- amorphous HfO2, one He atom, at one cell's bottleneck, in a ring of 3 Hf and 3 O atoms, centred 1.62 Å from the nearest atom of the undisturbed glass, closest contact He to O 1.94 Å: r²SCAN+rVV10 (remark: a learned potential made the glass) length of the hop over the barrier 2.6 Å, largest net move of an atom of the glass in the hop over the barrier 0.4 Å, barrier of that single hop from its shallower side (at coarser settings) 0.65 eV, barrier of that single hop from its deeper side (at coarser settings) 0.80 eV
- hydrogenated amorphous silicon-carbon alloy (a-SiC:H) with 42 at.% H (model composition Si40C44H60), one triplet O2 molecule, at the bottleneck of one cell, in a ring of 9 Si and 9 C atoms, centered 1.66 Å from the nearest atom of the unperturbed glass, shortest contact O–H 1.87 Å: r²SCAN+rVV10 (remark: the glass is a bond-switching model; the search can miss sites where the gas takes an electron or reacts) length of the hop over the barrier 8.4 Å, largest net move of an atom of the glass in the hop over the barrier 0.2 Å, barrier of that single hop from its shallower side (at coarser settings) 1.48 eV, barrier of that single hop from its deeper side (at coarser settings) 1.64 eV